Computed values

r2SCAN+rVV10 run on RbCaYBr6 (P-31c) finished: V/N = 37.3 Å^3/atom